Calculated properties

monoclinic SrMgB2O5 (space group P2_1/c, No. 14), B vacancy, site 4e at 0.18 0.09 0.43
functional: HSE06
(-/3-) CTL above the VBM: 3.80 eV
(-/3-) CTL below the CBM: 2.82 eV